{"formula": "alpha-alumina", "sg": "R-3c, No. 167", "case": "Cl_O-Si_Al complex, charge +1, spin 1/2, about C1 symmetry, nucleus: O with 1 Si at 1.68 Å and 3 Al at 1.88 to 2.12 Å, 1.68 Å from the atom with the most spin", "xc": "hybrid DFT (HSE06)", "remark": "this charge is never the stable one", "net p-electron spin within the atom's projector augmented-wave sphere [electrons]": 0.035}
{"formula": "rutile germanium dioxide", "case": "As_Ge-As_Ge complex, charge +1, spin 1/2, about C2v symmetry, nucleus: O with 3 Ge at 1.87 to 1.90 Å, 4.34 Å from the atom with the most spin, mean of 2 alike", "xc": "hybrid DFT (HSE06)", "remark": "this charge is never the stable one", "net p-electron spin within the atom's projector augmented-wave sphere [electrons]": 0.006}